Task: estimate the r2SCAN result for the (105) surface of TlZr2O2 [I4/mmm, No. 139].
Answer: work function 3.84 eV

Q: What does r2SCAN give for the (102) surface of NiTi6N7 [P21/m, No. 11]?
A: The work function is 3.41 eV.

Task: estimate the r2SCAN result for the (10-13) surface of MnRu3 [P63/mmc].
Answer: work function 4.39 eV

Task: estimate the r2SCAN result for the (116) surface of Mn3Ir [I4/mmm, No. 139].
Answer: work function 4.43 eV

Task: estimate the r2SCAN result for the (21-30) surface of MnIrGa [P63/mmc, No. 194].
Answer: work function 4.27 eV

Task: estimate the r2SCAN result for the (310) surface of V5O12 [I-4, No. 82].
Answer: work function 6.30 eV

Q: What does r2SCAN give for the (131) surface of Co8NiGe [Cmmm, No. 65]?
A: The work function is 4.67 eV.

Q: What does r2SCAN give for the (311) surface of LuRu2Sn [Fm-3m]?
A: The work function is 3.49 eV.

Task: estimate the r2SCAN result for the (111) surface of Co4H [Pm-3m, No. 221].
Answer: work function 5.02 eV

Task: estimate the r2SCAN result for the (011) surface of TcAs3 [Pnma, No. 62].
Answer: work function 5.05 eV

Task: estimate the r2SCAN result for the (111) surface of L12 Ni3Ge [Pm-3m, No. 221].
Answer: work function 4.91 eV

Q: What does r2SCAN give for the (110) surface of ThScPt2 [Fm-3m, No. 225]?
A: The work function is 2.98 eV.

Task: estimate the r2SCAN result for the (110) surface of MnRuIrBe [P4mm, No. 99].
Answer: work function 4.81 eV

Q: What does r2SCAN+rVV10 give for the (100) surface of FeBi3 [Pnma, No. 62]?
A: The work function is 3.95 eV.

Q: What does r2SCAN give for the (001) surface of HfMn2B4 [Immm, No. 71]?
A: The work function is 3.76 eV.

Task: estimate the r2SCAN result for the (130) surface of V4N5 [I4/m, No. 87].
Answer: work function 4.26 eV